Calculated properties

Calculations on brookite TiO2:Gd (2 Gd_Ti + 1 V_O per 8 f.u.) (lowest-energy configuration found, relaxed to zero stress, space group P-1) with r²SCAN+rVV10 (remark: not checked against measurements; the brookite cell is partly reconstructed; the brookite cell's phonons weren't tested) yield an average Ti bond length of 1.915 Å, an ECoN(Ti) of 5, an average Gd bond length of 2.319 Å and an ECoN(Gd) of 6.9. With ωB97M-V/C-PCM//B3LYP-D4, we obtain for the reaction CH3C(O)OOH + GeH2(OH)(SiH3) → CH3COOH + GeH(OH)2(SiH3) in aqueous solution (1 M undissociated species in pure water, implicit solvent only) (remark: checked against only a few measurements) a Gibbs free energy change for the reaction at 25 °C of -371.2 kJ mol⁻¹. Calculations on ZnMe2 adsorbed on Si(111), with one H on each top Si atom (coverage 0.87 per nm², intact) with RPBE-D3//r²SCAN+rVV10 (remark: not checked against measurements) yield an adsorption energy (negative if bound) of -0.29 eV. With r²SCAN+rVV10, we obtain for a free-standing (011) film of 8 cation layers cut from polar orthorhombic (Pca21) HfO2 (polar axis c, in-plane lattice relaxed, with areas as cut, with 1 × (OH⁻ added on the positive face and H⁺ added on the negative face) per 37 Å² cell) (remark: not checked against measurements; sensitive to the arrangement of H) an E_vac(P+ face) − E_vac(P− face) of 1.02 eV. Calculations on gaseous TeO (name: tellurium monoxide) with B2GP-PLYP-D3(BJ)//ωB97X-D3(BJ) (remark: not checked against measurements) yield an ionization energy without geometry relaxation of 9.05 eV, an IE_ad of 9.15 eV, an EA (vertical) of 1.44 eV and an E(neutral) − E(anion) at the anion's equilibrium geometry of 1.52 eV. With PBEsol ΔSCF on r²SCAN+rVV10 geometries, we obtain for a C atom (bonded to H and C, and to Al and 2 Ni of the surface; one of 2 alike) of intact adsorbed C2H2 on bare NiAl(110) (coverage 1.08 per nm²) (remark: its lab check passed, but had no case like this) a C 1s core-level binding energy (CLBE, Fermi-level reference, aligned to one measured peak) of 283.74 eV. Calculations on a Zn atom (neighbours O at 1.96, 1.98, 1.99 and 2.02 Å; nearest metal Zn at 2.91 Å; 2.9 Å from the defect) at interstitial H (charge 0; as H on metal; nearest metals Zn at 1.6 Å, Zn at 1.7 Å, Ga at 2.6 Å, Zn at 2.7 Å and Zn at 2.9 Å) in amorphous GaZnO_x (Ga/Zn = 1/2) with HSE06 on r²SCAN geometries (remark: a learned potential made the glass; the structure isn't a minimum in HSE06; the isotropic part lacks core polarization; this form is never the stable one in HSE06) yield a contact hyperfine coupling to the Zn-67 nucleus of -8.5 MHz, a smallest-magnitude ⁶⁷Zn A-tensor principal component of -8.0 MHz, a principal ⁶⁷Zn hyperfine coupling constant of intermediate magnitude of -8.5 MHz and a largest-magnitude principal value of the ⁶⁷Zn hyperfine tensor of -9.1 MHz. With HSE, we obtain for a Si dangling bond with two Ge back bonds and one O back bond near the interface between a HfO2/SiO2 stack and Si0.75Ge0.25(001) strained to the Si lattice constant (0.4 Å into the Si0.75Ge0.25 from interface 4, the lower (001) face of Si0.75Ge0.25 against SiO2, total charge +1, reaction: Si-H → bare Si + H in a nearby bond) (remark: one path at one site in one model; this method missed its lab check) an energy of the transition state relative to the neutral passivated site alone and a hole at the valence edge of Si0.75Ge0.25 of 2.90 eV and an energy of the final state relative to the neutral passivated site alone and a hole at the valence edge of Si0.75Ge0.25 of 1.90 eV.